Simulation summary

compound  symmetry  functional  minimum optical phonon frequency ω_min at the Γ point (imaginary modes negative) [1/cm]
Sc2AuAl3  P6_3/mmc  PET-OMAD-S (machine-learned potential)  63.27
ScZrNi2  Fm-3m  GAM  118.6